Computed values

| Formula | Space group | System | Theory | Remark | E_surf [J m⁻²] |
|---|---|---|---|---|---|
| rhombohedral Sc4Rh2CuZn | R-3m | (10-10)-oriented surface, 5.3 Å thick layer | HSE06 hybrid DFT | doubtful: it includes the strain energy of another functional's geometry | 1.56 |